At the optB88-vdW level, rock-salt rubidium fluoride (Fm-3m) shows a second-order elastic constant C33 of 67.9 GPa, a second-order elastic constant C44 of 9.7 GPa and a second-order elastic constant C66 of 9.7 GPa. As measured, RbF (Fm-3m) has a C44 of 9.25 GPa (300 K).

According to optB88-vdW, chalcopyrite cadmium silicon diphosphide has a second-order elastic constant C33 of 100 GPa, a second-order elastic constant C44 of 53.0 GPa and a second-order elastic constant C66 of 49.5 GPa.

At the B3LYP level, LB4 (I41cd) shows a second-order elastic constant C33 of 44.2 GPa, a second-order elastic constant C44 of 58.2 GPa and a second-order elastic constant C66 of 56.9 GPa. Measurements on it find a C33 of 54.2 GPa (single crystal, 298 K), a C44 of 57.3 GPa (tetragonal) and a C66 of 46.4 GPa (tetragonal).

At the PBE0 level, filled skutterudite Ru4LaP12 shows a second-order elastic constant C33 of 327 GPa, a second-order elastic constant C44 of 119 GPa and a second-order elastic constant C66 of 119 GPa.

According to r2SCAN+D3, cubic barium metastannate (Pm-3m) has a second-order elastic constant C33 of 302 GPa, a second-order elastic constant C44 of 106 GPa and a second-order elastic constant C66 of 106 GPa.

At the MS2 level, lanthanum calcium oxoborate (Cm) shows a second-order elastic constant C33 of 157 GPa, a second-order elastic constant C44 of 33.1 GPa and a second-order elastic constant C66 of 49.2 GPa.

According to rVV10, Be3Al2Si6O18 (P6/mcc) has a second-order elastic constant C33 of 261 GPa, a second-order elastic constant C44 of 59.3 GPa and a second-order elastic constant C66 of 82.5 GPa. As measured, Be3Al2Si6O18 (P6/mcc) has a C33 of 265 GPa (beryl), a C44 of 66.1 GPa (hexagonal, single crystal, 298 K) and a C66 of 86.6 GPa (beryl, single crystal, bending and twisting rods).

According to optB86b-vdW, CaPtO3 (Cmcm) has a second-order elastic constant C33 of 314 GPa, a second-order elastic constant C44 of 68.4 GPa and a second-order elastic constant C66 of 88.6 GPa.

At the r2SCAN0 level, zircon-type dysprosium orthovanadate shows a second-order elastic constant C33 of 353 GPa, a second-order elastic constant C44 of 53.8 GPa and a second-order elastic constant C66 of 18.8 GPa. In experiments on it, the C66 is 15 GPa (tetragonal I4_1/amd, 298 K, Brillouin scattering).

At the HSE06+D3 level, calcite calcium carbonate shows a second-order elastic constant C33 of 91.1 GPa, a second-order elastic constant C44 of 37.4 GPa and a second-order elastic constant C66 of 49.0 GPa. Experiment gives it a C33 of 80.1 GPa (calcite, single crystal, 298 K), a C44 of 32.7 GPa (calcite, single crystal, 298 K) and a C66 of 43.3 GPa (calcite, single crystal).

According to revTPSS, HfGeO4 (I41/a) has a second-order elastic constant C33 of 345 GPa, a second-order elastic constant C44 of 77.1 GPa and a second-order elastic constant C66 of 91.6 GPa.